Computed values

Q: What does r2SCAN+rVV10 give for the ligand transfer F* + SiHCl(CH3)2 → Cl* + SiHF(CH3)2, which hands Cl to a top Zr atom (originally bonded to 6 F) on β-ZrF4(-111) (1.80 nm² cell)?
A: The length of the newly formed Cl-Zr bond in the product is 2.33 Å.

Q: What does r2SCAN + Boltzmann transport with a constant mean free path give for La₂Zn₁₇ (space group R3̄m) (r2SCAN-relaxed structure) (remark: this method missed its lab check; the bands' parts of the mean Hall coefficient nearly cancel, so unequal scattering could change even its sign)?
A: The ordinary low-field Hall coefficient R_H for B ∥ a at 295 K (negative for electrons) is 2.48 ×10⁻¹⁰ m³/C, the ordinary Hall coefficient R_0 in the low-field limit (T = 295 K, H ∥ c, negative for electrons) is 4.04 ×10⁻¹⁰ m³/C and the ordinary R_H at 295 K (low-field limit, directional average, negative if electron-like) is 3.00 ×10⁻¹⁰ m³/C.

Q: What does r2SCAN+rVV10 give for the band of the bend of CH bonded to two C and Hf (the 4th highest in wavenumber of 5 such; 2 modes per cell) at the reacting site before the step O-Hf(C5H5)(NMe2)2* → O-HfH(C5H5)(NMe2)* + MeN=CH2 (earlier: HfCp(NMe2)3 binds at O-H and loses NMe2 as HNMe2) on (101) surface of α-cristobalite SiO₂ with 4.9 Q³ silanols/nm² (cell area 1.6 nm²) (remark: such values missed their lab check in r2SCAN+rVV10)?
A: The minimum harmonic wavenumber among the band's modes is 907 cm-1 and the upper end of the band's harmonic frequency range is 915 cm-1.

Q: What does RPBE//rev-vdW-DF2 give for cleavage of hydrogen from surface-bound CH₂CCHCHCHCHCHCH, with CHCHCHCHCHCHCCH and H both staying adsorbed, on θ-CuAl₂(001) terminated by aluminum?
A: The barrier height from the adsorbed reactant to the transition state is 1.90 eV.